Calculated properties

r²SCAN run on monoclinic Y6AuSe5 (No. 12) finished: energy of formation = -1.87 eV per atom
r²SCAN+U run on monoclinic Li5NiMn2O8 (No. 12) finished: energy of formation = -1.99 eV per atom
r²SCAN run on monoclinic Ca2Rh2ZnSn3 (No. 8) finished: energy of formation = -0.64 eV per atom
r²SCAN run on LaNi6Sn6 (Immm) finished: energy of formation = -0.23 eV per atom
r²SCAN run on TaNiAu (Imm2) finished: energy of formation = -0.16 eV per atom
r²SCAN run on orthorhombic Ti3V2Ga6 (No. 59) finished: energy of formation = -0.44 eV per atom
r²SCAN run on tetragonal Hf2CoB2 (No. 127) finished: energy of formation = -0.73 eV per atom
r²SCAN run on tetragonal ordered Mg0.8Zn0.2Rh (No. 123) finished: energy of formation = -0.46 eV per atom
r²SCAN run on orthorhombic HfZr2NiAu2Al3 (No. 38) finished: energy of formation = -0.70 eV per atom
r²SCAN+rVV10 run on monoclinic RbY3Ag2Te6 (No. 12) finished: energy of formation = -1.20 eV per atom
r²SCAN+U run on orthorhombic Ba3Cu2O4Cl2 (No. 51) finished: energy of formation = -2.23 eV per atom
r²SCAN run on orthorhombic TbDyAg2S4 (No. 35) finished: energy of formation = -1.57 eV per atom
r²SCAN run on ScCu4ZnAl2 (P4/mmm) finished: energy of formation = -0.25 eV per atom
r²SCAN run on Zr3FeGa3 (C2/m) finished: energy of formation = -0.55 eV per atom
r²SCAN run on orthorhombic Sc4AsP2 (No. 63) finished: energy of formation = -1.44 eV per atom
r²SCAN+rVV10 run on monoclinic Mg(ClO4)2·4H2O (No. 12) finished: energy of formation = -0.87 eV per atom [expt.: Mg(ClO4)2(H2O)4 (phase not stated): formation enthalpy -438.6 kcal/mol]